crystal, space group, functional, remark, result
MnPtSi₂, No. 4, MACE-MPA-0 (machine-learned potential), -, lowest Γ-point phonon frequency excluding acoustic modes (imaginary reported as negative) 54.67 cm^-1
Cu2ZrTe3, P21/m, r2SCAN+D3(BJ), -, volume per atom 25.7 Å3/atom
MgAg₂GeSe₄, No. 39, MACE-MPA-0 (machine-learned potential), -, volume per atom 27.2 Å3/atom
C₁₈H₁₀F₂N₂, No. 14, SCAN, doubtful, electron effective mass 2.70 m0